HSE06 gives ordered Sr₀.₅Ca₀.₅YAu₂Zn₂ (space group C2/m) ((001) in-plane biaxial strain of +1.2%) a calculated band gap Eg of 0.00 eV.
PBEsol gives BeZn₂Se₂Te (space group P3m1) a static εr of 9.8.
SevenNet-0 (machine-learned potential) predicts that ordered Al₀.₂₅In₀.₅Ga₀.₂₅OF (space group Cm) has a modulus of rigidity (Hill average) of 34.63 GPa, an E_Hill of 93.77 GPa, a highest Gamma-point phonon wavenumber of the calculated cell of 725.0 1/cm, a Poisson's ratio from the Hill-averaged bulk and shear moduli of 0.354, an aggregate compressional wave velocity VP of 5.762 km s⁻¹ and a transverse wave speed cT in a polycrystalline solid of 2.739 km s⁻¹.
PET-OMat-S (machine-learned potential) predicts that Ir₃NiSi₂ (space group P-4m2) has a bulk modulus K of 225 GPa.